Si-Si bond of SiF-Si at a corner of an H-terminated ten-atom silicon cluster (a (111) surface model), oxidized by H2O2 in the presence of HF in water, 3 more explicit waters, c(etchant) = 1 mol/L, etchant preassembled, oxidation in multiple steps by r2SCAN-D4/SMD//B3LYP-D4 (remark: this method missed its lab check; the change with temperature is unreliable) -> log10 k (Eyring, per bond, k in s⁻¹, 80 °C, 1 M preassociated etchant) 1.9
breaking of the Si-Ge bond in a cluster model of SiGe, Si(SiH3)2(OH)-GeH3, on reaction with OH⁻ in the aqueous phase, with 3 extra explicit water molecules and 1 M etchant, via an associative route by LC-ωPBE-D3(BJ)/SMD//B3LYP-D4 (remark: this method missed its lab check; the change with temperature is unreliable; ωB97M-V's barriers for Ge and SiGe are far above those from measured etch rates) -> log10 of the reaction rate per bond in 1/s from the Eyring equation at 80 °C with 1 M etchant 5.3
aqueous cleavage of the Ti-N bond of Ti(OOH)(OH)2-NHTi(OH)3 (a cluster model of titanium nitride in peroxide) by HF, with 3 extra explicit water molecules and 1 M etchant, route where the new group first attaches to the metal by r2SCAN-D4/SMD//B3LYP-D4 (remark: this method missed its lab check; the change with temperature is unreliable; the metal has fewer neighbors than in many solids, so may react far more easily than its film; the metal may hold too few waters; ωB97M-V's barriers on metals are below measured ones; forms with a further bridge, which can be much lower, were left out) -> log10 of the reaction rate per bond in 1/s from the Eyring equation at 80 °C with 1 M etchant 10.7
the aqueous cleavage of the Ge-Si bond of GeH2-Si on an edge of a ten-atom cage cut from silicon and capped with H, as on a (100) face, with Si elsewhere (a cluster model of SiGe) by F⁻, 3 further explicit waters, etchant at 1 mol/L, direct path with no adduct by ωB97M-V/C-PCM//B3LYP-D4 (remark: this method missed its lab check; the change with temperature is unreliable; ωB97M-V's barriers for Ge and SiGe are far above those from measured etch rates) -> log10 of the reaction rate per bond in 1/s from the Eyring equation at 80 °C with 1 M etchant -11.9
In–O bond cleavage in InF2(H2O)-OIn(OH)2(H2O) (a cluster model of In2O3) by HCl in aqueous solution, 1 M pre-complexed etchant, +3 explicit H2O, new metal-ligand bond forms first by ωB97M-V/C-PCM//B3LYP-D4 (remark: this method missed its lab check; the change with temperature is unreliable; the metal has fewer neighbors than in many solids, so may react far more easily than its film; the metal may hold too few waters; ωB97M-V's barriers on metals are below measured ones; forms with a further bridge, which can be much lower, were left out) -> log10 k (Eyring, per bond, k in s⁻¹, 80 °C, 1 M preassociated etchant) 6.5
aqueous-phase rupture of the Si–N linkage in Si(CH3)2(NH2)-NHSiH3, a cluster mimicking SiCN, by OH⁻ in the presence of N(CH3)4⁺, associative route in 1 M pre-associated etchant with 3 extra explicit solvent waters by ωB97M-V/C-PCM//B3LYP-D4 (remark: this method missed its lab check; the change with temperature is unreliable; ωB97M-V's Si-N barriers are far below those from measured etch rates) -> log10 k (Eyring, per bond, k in s⁻¹, 80 °C, 1 M preassociated etchant) -1.6
aqueous oxidation of the Ge-Ge bond of Ge(OH)2-Ge on an edge of a ten-atom cage cut from germanium and capped with H, as on a (100) face (a cluster model of germanium) by HO2⁻, multistep oxidation in 1 M etchant with 3 extra explicit solvent waters by ωB97M-V/C-PCM//B3LYP-D4 (remark: this method missed its lab check; the change with temperature is unreliable; ωB97M-V's barriers for Ge and SiGe are far above those from measured etch rates) -> log10 of the reaction rate per bond in 1/s from the Eyring equation at 80 °C with 1 M etchant 2.9
the aqueous cleavage of the Si-N bond of Si(NH2)3-NH2 (a cluster model of silicon nitride) by OH⁻, 4 further explicit waters, etchant at 1 mol/L, associative path by LC-ωPBE-D3(BJ)/SMD//B3LYP-D4 (remark: this method missed its lab check; the change with temperature is unreliable; ωB97M-V's Si-N barriers are far below those from measured etch rates) -> log10 of the reaction rate per bond in 1/s from the Eyring equation at 80 °C with 1 M etchant 1.7
aqueous cleavage of the Si-O bond of SiF-O at a corner of the cube Si8O12, whose other corners bear H (a cluster model of SiO2) by water (helped by H3PO4), with 3 extra explicit water molecules and 1 M etchant, via an associative route by PBE0-D3(BJ)/SMD//B3LYP-D4 (remark: this method missed its lab check; the change with temperature is unreliable) -> log10 of the reaction rate per bond in 1/s from the Eyring equation at 80 °C with 1 M etchant 0.4, log10 of the reaction rate per bond in 1/s from the Eyring equation at 160 °C with 1 M etchant 0.6
aqueous oxidation of the Si-Si bond of Si(NH2)3-SiH3 (a cluster model of silicon-rich nitride) by HO2⁻, multistep oxidation in 1 M etchant with 3 extra explicit solvent waters by r2SCAN-D4/SMD//B3LYP-D4 (remark: this method missed its lab check; the change with temperature is unreliable) -> log10 of the reaction rate per bond in 1/s from the Eyring equation at 80 °C with 1 M etchant 6.0
the aqueous oxidation of the Si-Si bond of Si(OH)2-Si on an edge of a ten-atom cage cut from silicon and capped with H, as on a (100) face (a cluster model of silicon) by H2O2 with F⁻, 3 further explicit waters, etchant at 1 mol/L, its parts already together, multistep oxidation by LC-ωPBE-D3(BJ)/SMD//B3LYP-D4 (remark: this method missed its lab check; the change with temperature is unreliable) -> log10 k (Eyring, per bond, k in s⁻¹, 80 °C, 1 M preassociated etchant) -4.2
the aqueous cleavage of the Si-N bond of SiH(OH)2-NHSiH3 (a cluster model of silicon nitride) by F⁻ with NH4⁺, 3 further explicit waters, etchant at 1 mol/L, its parts already together, associative path by DLPNO-CCSD(T)/CBS//B3LYP-D4 plus ωB97M-V/SMD solvation (remark: this method missed its lab check; the change with temperature is unreliable; ωB97M-V's Si-N barriers are far below those from measured etch rates) -> log10 k (Eyring, per bond, k in s⁻¹, 80 °C, 1 M preassociated etchant) 1.8